Computed values

r2SCAN+rVV10 run on RbNi6In3Sb2 in P-3m1 finished: magnetic moment = 0.0 μ_B/atom
B3LYP run on Sn12Ge11TeO48 in Cmmm finished: magnetic moment = 0.0 μ_B/atom
r2SCAN+rVV10 run on normal spinel MgIn₂S₄ finished: magnetic moment = 0.0 μ_B/atom
DFT-r2SCAN run on Mg4 Po3 Se1 in #121 finished: magnetic moment = 0.0 μ_B/atom
DFT-r2SCAN run on NiSO4 in Cmcm finished: magnetic moment = 0.0 μ_B/atom
DFT-r2SCAN run on O6 Pd3 Te1 in #206 finished: magnetic moment = 0.0 μ_B/atom
DFT-r2SCAN run on Be4 Ir7 Si3 in #166 finished: magnetic moment = 0.0 μ_B/atom
DFT-r2SCAN run on Hf1 Ni1 O4 in #13 finished: magnetic moment = 0.0 μ_B/atom
r2SCAN+rVV10 run on dolomite-type MgSn(BO₃)₂ finished: magnetic moment = 0.0 μ_B/atom
DFT-PBEsol run on Te1 Th3 in #57 finished: magnetic moment = 0.0 μ_B/atom
DFT-r2SCAN run on Cu2VI5 in Cm (remark: the magnetic order is undecided) finished: magnetic moment = 0.3 μ_B/atom
r2SCAN+U run on Mn1 O8 Sn2 Sr2 in #12 finished: magnetic moment = 0.0 μ_B/atom
r2SCAN+rVV10 run on Ge1 Ta3 in #86 finished: magnetic moment = 0.0 μ_B/atom
PBE0 run on O28 Ta3 Tc1 Th1 Y11 in #3 (remark: the magnetic order is undecided) finished: magnetic moment = 0.1 μ_B/atom
r2SCAN+U+rVV10 run on NaCuO2 in Pmmn finished: magnetic moment = 0.0 μ_B/atom
DFT-r2SCAN run on Ag2 Ru2 Zr3 in #139 finished: magnetic moment = 0.0 μ_B/atom
DFT-r2SCAN run on Al2 As4 Li2 Si1 in #62 finished: magnetic moment = 0.0 μ_B/atom
DFT-r2SCAN run on Mo1 O2 in #87 finished: magnetic moment = 0.0 μ_B/atom
DFT-r2SCAN run on C6 Ca1 Li1 Si1 Zn1 in #156 finished: magnetic moment = 0.0 μ_B/atom
DFT-r2SCAN run on BaAl4O7 in Pnma finished: magnetic moment = 0.0 μ_B/atom
r2SCAN+rVV10 run on F6 Si1 Sn1 in #166 finished: magnetic moment = 0.0 μ_B/atom
r2SCANh run on NaBi3Ge5O14(SO4) in P1 finished: magnetic moment = 0.0 μ_B/atom
DFT-r2SCAN run on scheelite-type HoVO₄ (remark: 4f moments left out) finished: magnetic moment = 0.0 μ_B/atom
DFT-r2SCAN run on Co4 Ir1 Pt4 in #65 finished: magnetic moment = 1.2 μ_B/atom
DFT-r2SCAN run on Au2 Cr3 Ir2 in #123 finished: magnetic moment = 0.0 μ_B/atom
DFT-r2SCAN run on B1 C1 Sc1 in #194 finished: magnetic moment = 0.0 μ_B/atom
r2SCAN+rVV10 run on Cu2 S2 Se1 Sn1 in #36 finished: magnetic moment = 0.0 μ_B/atom
HSE06+D3 run on C1 Si3 in #122 finished: magnetic moment = 0.0 μ_B/atom
DFT-r2SCAN run on Mn2HfAl in Fm-3m finished: magnetic moment = 1.4 μ_B/atom
r2SCAN+rVV10 run on GaTaW8Se3S15 in P-3m1 finished: magnetic moment = 0.0 μ_B/atom
DFT-r2SCAN run on B6 Bi4 Hf12 Pb5 in #189 (remark: the magnetic order is undecided) finished: magnetic moment = 0.0 μ_B/atom
DFT-r2SCAN run on BaThCuZnSi2 in P21/m finished: magnetic moment = 0.0 μ_B/atom